Simulation summary

HgGaAlSiAs4 (#16) | HSE | calculated Eg: 0.55 eV
Ba2SbO2(AsO4) (#9) | HSE | calculated Eg: 3.68 eV
Pt3S (#139) | r2SCAN+rVV10 | calculated Eg: 0.00 eV
Mg6As3P (#164) | HSE | calculated Eg: 1.61 eV
Na2SrTa2Nb2O8 (#38) | HSE | calculated Eg: 1.98 eV
Cs2CuVTe3S (#2) | HSE | calculated Eg: 1.52 eV
PbSnTe2 (R3m) | HSE | calculated Eg: 0.83 eV
CaMg2 (#227) | r²SCAN | calculated Eg: 0.00 eV
Li5Mn3As4 (#215) | r²SCAN | calculated Eg: 0.00 eV
pre-perovskite PbTiO3 (I4/m) | r2SCANh | calculated Eg: 3.39 eV
YScTe2Se2 (P21) | HSE | calculated Eg: 1.10 eV
aluminum sulfide (#167) | HSE | calculated Eg: 3.40 eV; vs measured: Al2S3 (α, P61): band gap = 4.1 eV (300 K)